DFT-PBEsol run on CaO:Mg (rock salt, 1 Mg_Ca in 16 f.u.), stress-free, space group Im-3m (remark: not checked against measurements) finished: lowest zone-centre optical mode frequency (32-atom cell, LO–TO splitting neglected) = 153 cm-1, highest long-wavelength optical phonon frequency (32-atom cell, no longitudinal-transverse splitting) = 484 cm-1
DFT-PBEsol run on anatase TiO2 with 3 Sb for Ti and 1 Li for Ti in 16 formula units, lowest arrangement found, stress-free, space group C2 (remark: not checked against measurements) finished: lowest zone-centre optical mode frequency (48-atom cell, LO–TO splitting neglected) = 66 cm-1, highest long-wavelength optical phonon frequency (48-atom cell, no longitudinal-transverse splitting) = 868 cm-1
DFT-PBEsol run on SrO:Be (rock salt, 1 Be_Sr in 16 f.u.), stress-free, space group R3m (remark: not checked against measurements) finished: lowest zone-centre optical mode frequency (32-atom cell, LO–TO splitting neglected) = 82 cm-1, highest long-wavelength optical phonon frequency (32-atom cell, no longitudinal-transverse splitting) = 737 cm-1
DFT-PBEsol run on SrTiO₃–SrZrO₃ perovskite superlattice with (001) orientation, 2 and 2 cation planes in turn, stress-free, space group Pmc21 (remark: not checked against measurements) finished: lowest zone-centre optical mode frequency (80-atom cell, LO–TO splitting neglected) = 66 cm-1, highest long-wavelength optical phonon frequency (80-atom cell, no longitudinal-transverse splitting) = 800 cm-1
DFT-PBEsol run on perovskite BaTiO3 with 2 K for Ba and 1 O vacancy in 8 formula units, lowest arrangement found, stress-free, space group Cm (remark: not checked against measurements) finished: lowest zone-centre optical mode frequency (39-atom cell, LO–TO splitting neglected) = 94 cm-1, highest long-wavelength optical phonon frequency (39-atom cell, no longitudinal-transverse splitting) = 850 cm-1
DFT-PBEsol run on anatase TiO₂ co-doped with 2 In and 1 Mo on Ti sites per 16 formula units, lowest arrangement found, stress-free, space group C2 (remark: not checked against measurements) finished: lowest zone-centre optical mode frequency (48-atom cell, LO–TO splitting neglected) = 49 cm-1, highest long-wavelength optical phonon frequency (48-atom cell, no longitudinal-transverse splitting) = 846 cm-1